Calculated properties

Q: What does DFT-PBEsol give for Co6Ga2Mn3Sn (space group P-3m1) (-3.6% uniaxial strain along [0001]) (remark: doubtful)?
A: The E(ε) − E(0) is 18.25 meV/atom.

Task: estimate the SevenNet-0 (machine-learned potential) result for ordered InP0.75Sb0.25 (space group Amm2) (+1.2% uniaxial strain along [010]).
Answer: E(ε) − E(0) 0.582 meV/atom and uniaxial stress σ (positive in tension) 0.538 GPa

Task: estimate the CHGNet 0.3.0+D3(BJ) (machine-learned potential) result for KLaO6Sn2 (space group P4/mmm) (-2% uniaxial strain along [001]).
Answer: E(ε) − E(0) 4.096 meV/atom and uniaxial stress σ (positive in tension) -4.946 GPa

Task: estimate the GFN1-xTB (tight binding) result for B20 CoSi (-4.5% biaxial strain in the (001) plane, other dimensions held).
Answer: E(ε) − E(0) 79.18 meV/atom and mean biaxial stress (tension positive) -28.24 GPa